Simulation summary

crystal & theory & remark & result \\
\hline
Ru–O bond cleavage in adsorbed RuO on Ru(101̄1), leaving Ru* and O* & harmonic transition-state theory on optB88-vdW//rev-vdW-DF2 & the same calculation in rev-vdW-DF2 missed its lab check on barriers & log10 of the forward rate constant in s⁻¹ at 200 °C 10.8; log10 of the forward rate constant in s⁻¹ at 300 °C 11.2; log10 of the forward rate constant in s⁻¹ at 400 °C 11.5; common logarithm of the rate constant of the back reaction in s⁻¹ per site, at 300 °C and unit coverages 8.3 \\
reaction MoCp2* + O* → Mo(Cp)* + cyclo[CH(O)CHCHCHCH]* on Mo(110) & harmonic transition-state theory on r2SCAN+rVV10//rev-vdW-DF2 & the same calculation in rev-vdW-DF2 missed its lab check on barriers; only an estimate, as no saddle converged & 200 °C forward rate constant per site at unit coverages, log10(k/s⁻¹) -10.6; 300 °C forward rate constant per site at unit coverages, log10(k/s⁻¹) -6.4; 400 °C forward rate constant per site at unit coverages, log10(k/s⁻¹) -3.5; common logarithm of the rate constant of the back reaction in s⁻¹ per site, at 300 °C and unit coverages 8.7 \\